{"compound": "alpha-alumina", "system": "As_Al, total magnetic moment 0 μB for q = +2 and 1 μB for q = +1", "method": "HSE06 + one-dimensional multiphonon theory", "remark": "one charge is never the lowest (negative U); from an extrapolated curve; other routes probably dominate; such values missed their lab check badly, and real capture can be far faster", "electron-capture cross section of the +2 charge state at 300 K, direct multiphonon process [cm²]": 1.3e-16, "electron-capture cross section of the +2 charge state at 150 K, direct multiphonon process [cm²]": 1.6e-16, "electron-capture cross section of the +2 charge state at 450 K, direct multiphonon process [cm²]": 2.2e-16, "nonradiative electron capture coefficient at 300 K, direct multiphonon emission, for a center initially in charge state +2 [cm³/s]": 2.5e-09, "local Arrhenius activation energy of the electron-capture cross-section σn at about 300 K, trap charge +2 before capture [eV]": 0.01}
{"compound": "c-indium oxide", "system": "Te_O, total magnetic moment 1 μB for q = +5 and 0 μB for q = +4", "method": "HISS + one-dimensional multiphonon theory with HSE06 coupling", "remark": "one charge is never the lowest (negative U); it has rearranged away from the named sites; an unsure charge correction; from an extrapolated curve; other routes probably dominate; depends on where the coupling is taken; such values missed their lab check badly, and real capture can be far faster", "electron-capture cross section of the +5 charge state at 300 K, direct multiphonon process [cm²]": 7.3e-20}
{"compound": "HfO2", "space_group": "Pca21", "system": "interstitial O, net spin 1 μB at charge +1 and 0 μB at charge 0", "method": "DD-r2SCAN + one-dimensional multiphonon theory with HSE06 coupling", "remark": "one charge is never the lowest (negative U); the carrier changes its orbital on the way; from an extrapolated curve; such values missed their lab check badly, and real capture can be far faster", "direct multiphonon hole capture cross-section at 300 K, charge state 0 [cm²]": 9.5e-16}
{"compound": "GaN (gallium nitride)", "system": "Cd_Ga-Ca_Ga complex, total magnetization (μB): 1 for q = -1, 0 for q = -2, metastable minimum for q = -2", "method": "HISS + one-dimensional multiphonon theory with HSE06 coupling", "remark": "the pair isn't bound at some charges; from an extrapolated curve; other routes probably dominate; such values missed their lab check badly, and real capture can be far faster", "direct multiphonon hole capture cross-section at 300 K, charge state -2 [cm²]": 1.8e-18}